Calculated properties

interstitial N at the coincidence interface of Al3Sc(111) with two sheets of graphene (most stable site, one solute atom per 0.87 nm², matched at 3:16 surface cells, rotated by 30°, graphene strained by 1.8% and 1.8%) was studied in r2SCAN+rVV10 (remark: an idealized interface, with no sites tried inside the graphene), where its r_min(N–Al) measured from the solute equals 2.00 Å, its r_min(N–Sc) measured from the solute equals 2.12 Å, its atoms-in-molecules (AIM) charge of the N solute atom equals -2.64 e, its Hirshfeld magnetic moment of the nitrogen solute equals 0.00 μ_B and its Voronoi volume of the N solute equals 9.1 Å³. Within LDA on r2SCAN+rVV10 geometries, a (0001) slab in vacuum with 3 cation layers cleaved from bulk wurtzite ZnO (space group P6_3mc) (2×2 slab model with a 36 Å² cross section, F⁻/H⁺ added to the positive/negative side, 2 per side) (remark: not checked against measurements; rough, as the bare film leaves this phase) is found to have a ΔE per surface charge pair added by HF uptake, vs. the bare slab (negative if favorable) of -1.321 eV.